We ran HSE06 on a H–N defect pair (H_i–N_i) in monoclinic HfO2 (q = -1, S = 1/2, approximately C1 symmetry) (remark: this charge is never the stable one) and found that its net unpaired spin on all hydrogen atoms combined is 0.02 electrons, its net unpaired spin on all hafnium atoms combined is 0.02 electrons, its net unpaired spin on all nitrogen atoms combined is 0.55 electrons and its net unpaired spin on all oxygen atoms combined is 0.40 electrons. When interstitial H in HfSiO4 in I41/amd (charge 0, spin 1/2, about C2 symmetry) is calculated with PBEsol on HSE06 geometries (remark: this charge is never the stable one), the net unpaired spin on all hydrogen atoms combined is 0.54 electrons, the net unpaired spin on all hafnium atoms combined is 0.03 electrons, the net unpaired spin on all oxygen atoms combined is 0.42 electrons and the net unpaired spin on all silicon atoms combined is 0.01 electrons. We ran r2SCAN on HSE06 geometries on a H interstitial (H_i) in sinoite (Si2N2O) (spin-1/2 center with charge 0, near-Cs symmetry) (remark: this charge is never the stable one) and found that its net unpaired spin on all hydrogen atoms combined is 0.84 electrons, its net unpaired spin on all nitrogen atoms combined is 0.10 electrons, its net unpaired spin on all oxygen atoms combined is 0.06 electrons and its net unpaired spin on all silicon atoms combined is 0.00 electrons. We ran DD-PBE0 on HSE06 geometries on a vacancy–H defect pair (V_N–H_i) in β-Si3N4 (q = +1, S = 1/2, 3-fold coordinated N site with a mean Si–N distance of 1.73 Å, approximate Cs symmetry) (remark: this charge is never the stable one) and found that its net unpaired spin on all hydrogen atoms combined is 0.21 electrons, its net unpaired spin on all nitrogen atoms combined is 0.29 electrons and its net unpaired spin on all silicon atoms combined is 0.49 electrons. When a H–H defect pair (H_i–H_i) in monoclinic ZrO2 in P21/c, No. 14 (q = +1, S = 1/2, approximately C1 symmetry) is calculated with r2SCAN on HSE06 geometries (remark: this charge is never the stable one), the net unpaired spin on all hydrogen atoms combined is 0.01 electrons, the net unpaired spin on all oxygen atoms combined is 0.29 electrons and the net unpaired spin on all zirconium atoms combined is 0.70 electrons.